Relaxed structures from a DFT study of Ir(C2H4)2(acac) adsorbed on Ir(211) precovered with 7.7 NH per nm²

They can include metastable forms and reference structures, such as a clean host or a free molecule. Learned potentials proposed many of the starting structures, and made any amorphous part.

A slab (C9H29Ir121N14O2), relaxed in rev-vdW-DF2 with the first 60 atoms held:
175
Lattice="13.643 0 0 -2.7286 13.3674 0 0 0 27.5" pbc="T T F"
Ir 6.822 0 6
Ir -0.273 1.337 6
Ir 6.276 2.674 6
Ir -0.819 4.01 6
Ir 5.73 5.347 6
Ir -1.364 6.684 6
Ir 5.184 8.02 6
Ir -1.91 9.357 6
Ir 4.639 10.694 6
Ir -2.456 12.031 6
Ir 2.183 0.446 6.788
Ir 8.732 1.782 6.788
Ir 1.637 3.119 6.788
Ir 8.186 4.456 6.788
Ir 1.091 5.792 6.788
Ir 7.64 7.129 6.788
Ir 0.546 8.466 6.788
Ir 7.094 9.803 6.788
Ir 0 11.139 6.788
Ir 6.549 12.476 6.788
Ir 11.187 0.891 7.575
Ir 4.093 2.228 7.575
Ir 10.642 3.565 7.575
Ir 3.547 4.901 7.575
Ir 10.096 6.238 7.575
Ir 3.002 7.575 7.575
Ir 9.55 8.912 7.575
Ir 2.456 10.248 7.575
Ir 9.004 11.585 7.575
Ir 1.91 12.922 7.575
Ir 0 0 8.363
Ir 6.549 1.337 8.363
Ir -0.546 2.674 8.363
Ir 6.003 4.01 8.363
Ir -1.091 5.347 8.363
Ir 5.457 6.684 8.363
Ir -1.637 8.02 8.363
Ir 4.912 9.357 8.363
Ir -2.183 10.694 8.363
Ir 4.366 12.031 8.363
Ir 9.004 0.446 9.151
Ir 1.91 1.782 9.151
Ir 8.459 3.119 9.151
Ir 1.364 4.456 9.151
Ir 7.913 5.792 9.151
Ir 0.819 7.129 9.151
Ir 7.367 8.466 9.151
Ir 0.273 9.803 9.151
Ir 6.822 11.139 9.151
Ir -0.273 12.476 9.151
Ir 4.366 0.891 9.938
Ir 10.914 2.228 9.938
Ir 3.82 3.565 9.938
Ir 10.369 4.901 9.938
Ir 3.274 6.238 9.938
Ir 9.823 7.575 9.938
Ir 2.729 8.912 9.938
Ir 9.277 10.248 9.938
Ir 2.183 11.585 9.938
Ir 8.732 12.922 9.938
Ir 13.34 1.336 10.707
Ir 6.253 2.674 10.711
Ir 12.809 4.003 10.728
Ir 5.716 5.346 10.703
Ir 12.261 6.673 10.71
Ir 5.163 8.021 10.702
Ir 11.709 9.359 10.711
Ir 4.618 10.684 10.717
Ir 11.17 12.026 10.709
Ir 4.071 13.365 10.697
Ir 1.63 3.114 11.448
Ir 7.08 9.798 11.442
Ir 2.158 0.435 11.504
Ir 8.693 1.79 11.489
Ir 8.167 4.453 11.452
Ir 1.084 5.79 11.464
Ir 7.615 7.132 11.497
Ir 0.505 8.471 11.481
Ir -0.013 11.138 11.45
Ir 6.521 12.463 11.488
Ir 11.206 0.89 12.273
Ir 4.083 2.227 12.298
Ir 10.634 3.568 12.311
Ir 3.533 4.887 12.305
Ir 10.09 6.237 12.311
Ir 3.005 7.578 12.281
Ir 9.545 8.912 12.328
Ir 2.446 10.24 12.299
Ir 9.005 11.569 12.291
Ir 1.895 12.918 12.304
Ir 6.528 1.305 13.076
Ir 5.961 3.993 13.133
Ir 5.437 6.684 13.053
Ir 11.989 8.017 13.066
Ir 4.346 12.064 13.072
Ir 10.894 13.362 13.067
Ir 13.066 2.642 13.167
Ir 12.483 5.346 13.153
Ir 4.864 9.357 13.17
Ir 11.414 10.687 13.195
Ir 9.008 0.442 13.785
Ir 1.905 1.758 13.817
Ir 7.899 5.819 13.806
Ir 0.831 7.182 13.794
Ir 7.356 8.447 13.831
Ir 0.259 9.771 13.827
Ir 6.789 11.145 13.814
Ir -0.263 12.489 13.826
Ir 8.419 3.081 13.887
Ir 1.392 4.441 13.927
Ir 10.8 2.16 14.58
Ir 8.655 12.991 14.607
Ir 4.367 0.839 14.705
Ir 3.859 3.658 14.703
Ir 10.412 4.772 14.74
Ir 3.386 6.275 14.705
Ir 9.822 7.522 14.733
Ir 2.699 8.85 14.713
Ir 9.273 10.274 14.72
Ir 2.302 11.644 14.701
N 0.55 2.834 14.825
N 7.086 4.283 14.794
N 0.021 5.661 14.754
N 6.015 9.582 14.82
N -1.042 10.929 14.829
H 6.617 4.311 15.711
H -0.302 5.61 15.745
H 0.126 2.89 15.807
H 5.63 9.557 15.77
H -1.405 10.854 15.785
N 4.416 2.306 15.936
N 3.032 10.327 15.911
N 4.338 5.101 15.996
N 10.274 6.176 16.012
N 9.905 8.977 15.987
N 9.222 11.806 15.953
N 10.973 3.341 16.216
N 2.922 7.516 16.157
N 2.066 12.94 16.154
H 12.776 0.991 16.382
H -0.845 8.092 16.675
H 2.889 13.149 16.744
H 10.12 3.242 16.787
H 4.804 2.368 16.884
H 3.846 5.028 16.903
H 3.643 7.688 16.878
H 2.936 10.333 16.933
H 9.65 11.933 16.878
H 10.411 6.229 17.029
H 10.039 8.993 17.004
C 12.975 1.339 17.403
O -0.761 5.458 17.351
H 0.63 7.612 17.512
Ir 12.563 3.408 17.644
H 1.382 4.459 17.556
H 1.604 2.646 17.684
C -0.452 7.768 17.658
H 0.315 1.055 17.793
H 10.87 1.349 17.948
C 1.016 3.518 17.983
C -1.119 6.481 18.054
C 11.892 1.53 18.298
H -0.627 8.566 18.39
O 10.774 4.21 18.867
C 11.555 6.46 19.063
C 0.318 3.54 19.23
H 12.032 1.415 19.377
C 10.742 5.349 19.418
H 11.397 7.389 19.61
H 0.21 4.482 19.778
H 0.343 2.654 19.873
H 8.728 5.242 20.143
C 9.721 5.525 20.52
H 9.686 6.55 20.909
H 9.961 4.834 21.342

A slab (C9H29Ir121N14O2), relaxed in rev-vdW-DF2 with the first 60 atoms held:
175
Lattice="13.643 0 0 -2.7286 13.3674 0 0 0 27.5" pbc="T T F"
Ir 6.822 0 6
Ir -0.273 1.337 6
Ir 6.276 2.674 6
Ir -0.819 4.01 6
Ir 5.73 5.347 6
Ir -1.364 6.684 6
Ir 5.184 8.02 6
Ir -1.91 9.357 6
Ir 4.639 10.694 6
Ir -2.456 12.031 6
Ir 2.183 0.446 6.788
Ir 8.732 1.782 6.788
Ir 1.637 3.119 6.788
Ir 8.186 4.456 6.788
Ir 1.091 5.792 6.788
Ir 7.64 7.129 6.788
Ir 0.546 8.466 6.788
Ir 7.094 9.803 6.788
Ir 0 11.139 6.788
Ir 6.549 12.476 6.788
Ir 11.187 0.891 7.575
Ir 4.093 2.228 7.575
Ir 10.642 3.565 7.575
Ir 3.547 4.901 7.575
Ir 10.096 6.238 7.575
Ir 3.002 7.575 7.575
Ir 9.55 8.912 7.575
Ir 2.456 10.248 7.575
Ir 9.004 11.585 7.575
Ir 1.91 12.922 7.575
Ir 0 0 8.363
Ir 6.549 1.337 8.363
Ir -0.546 2.674 8.363
Ir 6.003 4.01 8.363
Ir -1.091 5.347 8.363
Ir 5.457 6.684 8.363
Ir -1.637 8.02 8.363
Ir 4.912 9.357 8.363
Ir -2.183 10.694 8.363
Ir 4.366 12.031 8.363
Ir 9.004 0.446 9.151
Ir 1.91 1.782 9.151
Ir 8.459 3.119 9.151
Ir 1.364 4.456 9.151
Ir 7.913 5.792 9.151
Ir 0.819 7.129 9.151
Ir 7.367 8.466 9.151
Ir 0.273 9.803 9.151
Ir 6.822 11.139 9.151
Ir -0.273 12.476 9.151
Ir 4.366 0.891 9.938
Ir 10.914 2.228 9.938
Ir 3.82 3.565 9.938
Ir 10.369 4.901 9.938
Ir 3.274 6.238 9.938
Ir 9.823 7.575 9.938
Ir 2.729 8.912 9.938
Ir 9.277 10.248 9.938
Ir 2.183 11.585 9.938
Ir 8.732 12.922 9.938
Ir 6.805 0 10.69
Ir 13.35 1.341 10.708
Ir 6.257 2.668 10.713
Ir 12.811 4.007 10.722
Ir 5.716 5.345 10.706
Ir 12.266 6.675 10.707
Ir 5.172 8.015 10.704
Ir 11.712 9.362 10.706
Ir 4.609 10.691 10.715
Ir 11.176 12.025 10.713
Ir 8.176 4.453 11.436
Ir 7.072 9.803 11.448
Ir -0.002 11.135 11.445
Ir 2.158 0.437 11.496
Ir 8.705 1.785 11.511
Ir 1.631 3.12 11.456
Ir 1.084 5.789 11.459
Ir 7.614 7.156 11.535
Ir 0.508 8.468 11.476
Ir 6.52 12.476 11.493
Ir 11.202 0.9 12.259
Ir 4.085 2.232 12.27
Ir 10.63 3.561 12.33
Ir 3.531 4.896 12.334
Ir 10.101 6.234 12.301
Ir 2.997 7.569 12.296
Ir 9.565 8.918 12.268
Ir 2.447 10.222 12.299
Ir 8.999 11.586 12.289
Ir 1.907 12.923 12.275
Ir 6.544 1.297 13.089
Ir 12.5 5.356 13.143
Ir 5.443 6.678 13.06
Ir 11.98 8.036 13.081
Ir 4.849 9.337 13.135
Ir 4.341 12.068 13.083
Ir 10.878 13.366 13.075
Ir 13.042 2.643 13.176
Ir 5.958 3.979 13.152
Ir 11.4 10.7 13.177
Ir 8.945 0.411 13.829
Ir 1.889 1.76 13.83
Ir 8.413 3.123 13.844
Ir 7.875 5.755 13.793
Ir 0.819 7.176 13.785
Ir 0.254 9.779 13.826
Ir 6.756 11.127 13.797
Ir -0.234 12.514 13.845
Ir 1.394 4.464 13.947
Ir 7.343 8.389 13.972
Ir 4.353 0.824 14.605
Ir 10.828 2.204 14.63
Ir 9.827 7.544 14.632
Ir 2.229 11.685 14.62
Ir 8.713 12.895 14.645
Ir 3.85 3.558 14.714
Ir 3.439 6.171 14.74
Ir 2.662 8.898 14.71
Ir 9.277 10.249 14.685
N 0.542 2.851 14.819
N 7.06 4.251 14.831
Ir 10.467 4.8 14.761
N 0.008 5.674 14.77
N 5.938 9.591 14.792
N -1.06 10.949 14.808
N 10.009 0.62 15.559
N 8.517 8.665 15.646
H 6.565 4.286 15.736
H 5.557 9.509 15.741
H 0.126 2.904 15.796
H -0.328 5.638 15.756
H -1.438 10.909 15.761
N 2.749 10.442 15.935
N 4.408 2.139 15.956
N 10.351 6.281 15.964
N 3.321 7.614 15.995
N 9.22 11.645 16.047
N 4.331 4.966 16.062
N 10.969 3.442 16.26
H 9.684 0.559 16.532
H 12.703 1.06 16.475
H -0.904 8.148 16.607
H 8.211 8.562 16.622
H 4.917 2.254 16.84
H 10.117 3.33 16.833
H 3.771 4.878 16.929
H 3.76 7.723 16.917
H 3.103 10.497 16.897
H 8.709 11.564 16.939
H 10.259 6.294 16.989
O -0.763 5.561 17.388
C 12.945 1.437 17.474
H 1.387 4.541 17.497
H 0.542 7.774 17.544
C -0.55 7.888 17.621
H 1.602 2.732 17.661
Ir 12.568 3.52 17.7
H 0.296 1.141 17.824
C 1.025 3.613 17.955
C -1.183 6.592 18.042
H 10.867 1.514 18.152
H -0.797 8.71 18.305
C 11.918 1.667 18.424
O 10.763 4.291 18.898
C 11.47 6.571 19.031
C 0.373 3.671 19.231
C 10.69 5.449 19.411
H 12.116 1.564 19.494
H 11.269 7.514 19.539
H 0.302 4.626 19.762
H 0.422 2.8 19.894
H 8.668 5.311 20.112
C 9.65 5.625 20.495
H 9.587 6.657 20.86
H 9.894 4.959 21.336

A slab (C9H29Ir121N14O2), relaxed in rev-vdW-DF2 with the first 60 atoms held:
175
Lattice="13.643 0 0 -2.7286 13.3674 0 0 0 27.5" pbc="T T F"
Ir 6.822 0 6
Ir -0.273 1.337 6
Ir 6.276 2.674 6
Ir -0.819 4.01 6
Ir 5.73 5.347 6
Ir -1.364 6.684 6
Ir 5.184 8.02 6
Ir -1.91 9.357 6
Ir 4.639 10.694 6
Ir -2.456 12.031 6
Ir 2.183 0.446 6.788
Ir 8.732 1.782 6.788
Ir 1.637 3.119 6.788
Ir 8.186 4.456 6.788
Ir 1.091 5.792 6.788
Ir 7.64 7.129 6.788
Ir 0.546 8.466 6.788
Ir 7.094 9.803 6.788
Ir 0 11.139 6.788
Ir 6.549 12.476 6.788
Ir 11.187 0.891 7.575
Ir 4.093 2.228 7.575
Ir 10.642 3.565 7.575
Ir 3.547 4.901 7.575
Ir 10.096 6.238 7.575
Ir 3.002 7.575 7.575
Ir 9.55 8.912 7.575
Ir 2.456 10.248 7.575
Ir 9.004 11.585 7.575
Ir 1.91 12.922 7.575
Ir 0 0 8.363
Ir 6.549 1.337 8.363
Ir -0.546 2.674 8.363
Ir 6.003 4.01 8.363
Ir -1.091 5.347 8.363
Ir 5.457 6.684 8.363
Ir -1.637 8.02 8.363
Ir 4.912 9.357 8.363
Ir -2.183 10.694 8.363
Ir 4.366 12.031 8.363
Ir 9.004 0.446 9.151
Ir 1.91 1.782 9.151
Ir 8.459 3.119 9.151
Ir 1.364 4.456 9.151
Ir 7.913 5.792 9.151
Ir 0.819 7.129 9.151
Ir 7.367 8.466 9.151
Ir 0.273 9.803 9.151
Ir 6.822 11.139 9.151
Ir -0.273 12.476 9.151
Ir 4.366 0.891 9.938
Ir 10.914 2.228 9.938
Ir 3.82 3.565 9.938
Ir 10.369 4.901 9.938
Ir 3.274 6.238 9.938
Ir 9.823 7.575 9.938
Ir 2.729 8.912 9.938
Ir 9.277 10.248 9.938
Ir 2.183 11.585 9.938
Ir 8.732 12.922 9.938
Ir 13.349 1.333 10.695
Ir 6.267 2.671 10.71
Ir 12.811 4.008 10.685
Ir 5.718 5.345 10.714
Ir 12.259 6.681 10.724
Ir 5.173 8.016 10.712
Ir 11.715 9.353 10.709
Ir 4.627 10.687 10.715
Ir 11.178 12.024 10.713
Ir 4.079 13.365 10.7
Ir 2.173 0.444 11.449
Ir 0.538 8.465 11.435
Ir 6.535 12.473 11.449
Ir 8.719 1.781 11.491
Ir 1.61 3.12 11.489
Ir 8.184 4.458 11.456
Ir 1.063 5.79 11.502
Ir 7.638 7.123 11.464
Ir 7.081 9.798 11.472
Ir -0.031 11.161 11.545
Ir 11.204 0.879 12.26
Ir 4.084 2.239 12.291
Ir 10.646 3.572 12.294
Ir 3.571 4.902 12.257
Ir 10.079 6.235 12.32
Ir 2.991 7.569 12.311
Ir 9.527 8.903 12.321
Ir 2.436 10.249 12.3
Ir 8.984 11.571 12.282
Ir 1.925 12.923 12.268
Ir 6.515 1.323 13.066
Ir 13.083 2.696 13.072
Ir 12.552 5.302 13.08
Ir 4.833 9.348 13.121
Ir 11.43 10.682 13.077
Ir 4.302 12.06 13.144
Ir 10.865 13.357 13.123
Ir 5.941 3.962 13.193
Ir 5.382 6.651 13.157
Ir 11.952 7.993 13.166
Ir 1.842 1.771 13.788
Ir 8.514 3.089 13.848
Ir 1.315 4.442 13.818
Ir 0.777 7.128 13.814
Ir 0.235 9.763 13.82
Ir 9.052 0.519 13.853
Ir 7.941 5.769 13.917
Ir 7.398 8.474 13.9
Ir 6.824 11.177 13.911
Ir -0.312 12.403 13.973
Ir 10.922 2.201 14.558
Ir 3.176 6.207 14.635
Ir 2.146 11.554 14.64
Ir 8.714 12.971 14.613
Ir 4.422 0.927 14.665
Ir 3.728 3.55 14.679
Ir 10.515 4.775 14.716
Ir 9.838 7.629 14.722
Ir 2.786 8.876 14.743
Ir 9.401 10.246 14.73
N 1.025 0.237 14.796
N 7.136 4.137 14.811
N 6.532 6.895 14.785
N -0.561 8.218 14.836
N 5.981 9.59 14.761
N 5.433 12.378 14.787
N 2.315 4.659 15.596
N 0.879 12.73 15.626
H 0.594 0.109 15.72
H 6.153 6.854 15.74
H 5.588 9.499 15.706
H 5.054 12.287 15.737
H -0.136 2.908 15.819
H 6.809 4.093 15.784
H -0.957 8.104 15.775
N 10.646 6.29 15.854
N 9.455 11.808 15.932
N 2.822 10.363 16.017
N 4.199 2.272 16.072
N 3.439 7.532 16.072
N 9.588 8.936 16.21
H -0.787 5.207 16.505
H 1.96 4.591 16.558
H 0.565 12.677 16.604
H 6.703 1.602 16.797
C -0.478 3.093 16.84
H 10.388 9.096 16.846
H 3.57 2.106 16.875
H 10.781 6.296 16.875
H 2.897 7.424 16.944
H 9.305 11.758 16.947
Ir 11.012 3.247 16.994
H 2.512 10.306 16.996
O 9.066 2.533 17.055
C -0.843 4.393 17.234
H 10.39 0.692 17.632
H 12.218 0.806 17.595
H -0.104 2.387 17.589
C 8.065 2.985 17.71
C 6.92 2.015 17.794
C 11.277 1.28 17.875
H 6.009 2.473 18.197
O 10.247 4.971 18.195
H 8.731 7.269 18.151
C 7.965 4.255 18.306
H -0.792 4.691 18.287
H 7.221 1.176 18.443
C 9.012 5.178 18.466
H 6.994 4.531 18.717
C 11.225 2.252 18.908
C 8.703 6.555 18.995
H 12.14 2.561 19.422
H 10.309 2.388 19.49
H 7.712 6.609 19.462
H 9.473 6.864 19.716

A slab (C9H29Ir121N14O2), relaxed in rev-vdW-DF2 with the first 60 atoms held:
175
Lattice="13.643 0 0 -2.7286 13.3674 0 0 0 27.5" pbc="T T F"
Ir 6.822 0 6
Ir -0.273 1.337 6
Ir 6.276 2.674 6
Ir -0.819 4.01 6
Ir 5.73 5.347 6
Ir -1.364 6.684 6
Ir 5.184 8.02 6
Ir -1.91 9.357 6
Ir 4.639 10.694 6
Ir -2.456 12.031 6
Ir 2.183 0.446 6.788
Ir 8.732 1.782 6.788
Ir 1.637 3.119 6.788
Ir 8.186 4.456 6.788
Ir 1.091 5.792 6.788
Ir 7.64 7.129 6.788
Ir 0.546 8.466 6.788
Ir 7.094 9.803 6.788
Ir 0 11.139 6.788
Ir 6.549 12.476 6.788
Ir 11.187 0.891 7.575
Ir 4.093 2.228 7.575
Ir 10.642 3.565 7.575
Ir 3.547 4.901 7.575
Ir 10.096 6.238 7.575
Ir 3.002 7.575 7.575
Ir 9.55 8.912 7.575
Ir 2.456 10.248 7.575
Ir 9.004 11.585 7.575
Ir 1.91 12.922 7.575
Ir 0 0 8.363
Ir 6.549 1.337 8.363
Ir -0.546 2.674 8.363
Ir 6.003 4.01 8.363
Ir -1.091 5.347 8.363
Ir 5.457 6.684 8.363
Ir -1.637 8.02 8.363
Ir 4.912 9.357 8.363
Ir -2.183 10.694 8.363
Ir 4.366 12.031 8.363
Ir 9.004 0.446 9.151
Ir 1.91 1.782 9.151
Ir 8.459 3.119 9.151
Ir 1.364 4.456 9.151
Ir 7.913 5.792 9.151
Ir 0.819 7.129 9.151
Ir 7.367 8.466 9.151
Ir 0.273 9.803 9.151
Ir 6.822 11.139 9.151
Ir -0.273 12.476 9.151
Ir 4.366 0.891 9.938
Ir 10.914 2.228 9.938
Ir 3.82 3.565 9.938
Ir 10.369 4.901 9.938
Ir 3.274 6.238 9.938
Ir 9.823 7.575 9.938
Ir 2.729 8.912 9.938
Ir 9.277 10.248 9.938
Ir 2.183 11.585 9.938
Ir 8.732 12.922 9.938
Ir 6.8 0.004 10.701
Ir 13.35 1.338 10.708
Ir 6.246 2.67 10.713
Ir 12.811 4.007 10.725
Ir 5.714 5.341 10.711
Ir 12.265 6.68 10.709
Ir 5.163 8.012 10.691
Ir 11.711 9.36 10.711
Ir 4.611 10.686 10.707
Ir 11.173 12.022 10.716
Ir 8.175 4.453 11.435
Ir -0.004 11.14 11.443
Ir 2.159 0.434 11.494
Ir 8.693 1.782 11.512
Ir 1.628 3.115 11.453
Ir 1.079 5.79 11.454
Ir 7.611 7.131 11.495
Ir 0.519 8.475 11.488
Ir 7.064 9.788 11.481
Ir 6.524 12.477 11.483
Ir 11.203 0.899 12.26
Ir 4.078 2.219 12.302
Ir 10.622 3.561 12.328
Ir 3.527 4.897 12.295
Ir 10.102 6.236 12.309
Ir 2.999 7.577 12.29
Ir 9.567 8.921 12.265
Ir 2.448 10.25 12.309
Ir 9.018 11.581 12.289
Ir 1.895 12.912 12.304
Ir 6.529 1.301 13.083
Ir 5.943 3.996 13.144
Ir 12.497 5.36 13.146
Ir 5.442 6.718 13.068
Ir 11.978 8.029 13.083
Ir 4.908 9.346 13.089
Ir 4.368 12.033 13.082
Ir 10.877 13.365 13.087
Ir 13.032 2.643 13.172
Ir 11.415 10.685 13.223
Ir 8.943 0.41 13.834
Ir 1.904 1.749 13.812
Ir 8.403 3.133 13.843
Ir 7.866 5.768 13.774
Ir 0.843 7.186 13.794
Ir 7.338 8.458 13.834
Ir 0.273 9.795 13.827
Ir 6.733 11.113 13.753
Ir -0.29 12.482 13.817
Ir 1.382 4.459 13.912
Ir 10.821 2.21 14.627
Ir 9.772 7.561 14.636
Ir 8.695 12.9 14.642
Ir 4.33 0.966 14.713
Ir 3.838 3.581 14.71
Ir 3.433 6.236 14.709
Ir 2.77 8.832 14.704
Ir 9.206 10.214 14.673
Ir 2.329 11.618 14.701
N 0.553 2.844 14.802
N 7.049 4.271 14.818
Ir 10.451 4.813 14.758
N 0.021 5.677 14.758
N -1.045 10.93 14.855
N 10 0.629 15.561
N 8.365 8.642 15.603
H 6.549 4.324 15.719
H -0.31 5.641 15.747
H 0.143 2.905 15.782
H -1.404 10.882 15.815
N 2.964 10.292 15.921
N 2.402 13.089 15.917
N 4.385 5.022 15.961
N 10.294 6.29 15.965
N 9.144 11.611 16.023
N 3.145 7.532 16.138
N 3.968 2.259 16.155
N 10.955 3.45 16.255
H 9.674 0.568 16.533
H 12.715 1.058 16.461
H -0.905 8.155 16.572
H 8.041 8.548 16.573
H 10.106 3.336 16.832
H 3.92 7.716 16.795
H 3.412 10.358 16.841
H 4.676 2.398 16.895
H 3.938 4.965 16.892
H 8.652 11.537 16.926
H 2.681 13.164 16.901
H 10.182 6.287 16.988
O -0.783 5.565 17.347
C 12.953 1.444 17.457
H 1.378 4.571 17.496
H 0.554 7.76 17.484
C -0.536 7.889 17.58
H 1.609 2.763 17.652
Ir 12.561 3.526 17.672
H 0.306 1.159 17.81
C 1.022 3.637 17.948
C -1.179 6.601 18.009
H 10.873 1.51 18.131
H -0.763 8.713 18.269
C 11.922 1.673 18.404
O 10.768 4.312 18.892
C 11.495 6.586 19.019
C 0.358 3.688 19.215
C 10.716 5.468 19.412
H 12.117 1.578 19.476
H 11.313 7.528 19.534
H 0.268 4.642 19.745
H 0.404 2.817 19.877
H 8.716 5.32 20.177
C 9.707 5.646 20.525
H 9.647 6.681 20.883
H 9.983 4.99 21.364
